Compound, Symmetry, Case, Method, Remark, Result
α-molybdenum ditelluride, -, "interstitial Cr (Cr_i), at the chemical-potential limit giving the lowest formation energy, Δμ(Cr) = -0.61 eV (elemental reference)", r2SCAN+rVV10 with HSE06 band edges, a lower state may be missing; not checked against measurements, formation energy E_f of the defect with charge +2 for a Fermi level at the top of the valence band 1.26 eV; formation energy E_f of the defect with charge +1 for a Fermi level at the top of the valence band 1.64 eV; formation energy E_f of the defect with charge 0 for a Fermi level at the top of the valence band 2.50 eV; formation energy E_f of the defect with charge -1 for a Fermi level at the top of the valence band 3.17 eV; formation energy E_f of the defect with charge -2 for a Fermi level at the top of the valence band 5.09 eV; formation energy (E_F = E_g/2) 2.24 eV
adsorbed Ni(CH2CHCH2)2 on Si-terminated NiSi2(111) carrying 7.8 pre-adsorbed H per nm², -, surface cell area 1.15 nm², rev-vdW-DF2, "this method missed its lab check on clean surfaces; the layer rearranges into a higher form than its reference, and a lower one may exist", E_ads (negative if bound) -1.59 eV; change in adsorption energy relative to the clean surface (positive = weaker binding) 1.31 eV
MgO, Fm-3m, "B on Mg's site, charge -1, C4v symmetry, atom: the defect's B, with 1 O as neighbours", DFT (r2SCAN), -, Einstein frequency along the stiffest axis (all other atoms fixed) 800 cm⁻¹; Einstein-oscillator wavenumber ν̃_E for one atom vibrating along its second-stiffest axis in an otherwise rigid lattice 455 cm⁻¹; Einstein-oscillator wavenumber ν̃_E for one atom vibrating along its axis of smallest force constant in an otherwise rigid lattice 449 cm⁻¹
adsorbate-free Co(0001) surface, -, "ordered monolayer of the alcohol C12H26O (R-OH → RO* + ½ H2, R = dodecyl), coverage 4.76 molecules nm⁻², 1 per surface cell", rev-vdW-DF2, this kind of calculation missed its lab check; such tilts were far too large, polar angle of the tail axis measured from the substrate normal 36 degrees